{"compound": "ordered Ga0.5Al0.5N", "space_group": "R-3m", "method": "DFT (PBEsol)", "lattice constant a [Å]": 2.924, "lattice constant c [Å]": 28.68}
{"compound": "In2AlSb3 (indium aluminum antimonide)", "space_group": "I-4m2", "system": "(100) surface, 6.9 Å film", "method": "r2SCAN meta-GGA", "surface energy [J/m2]": 0.5}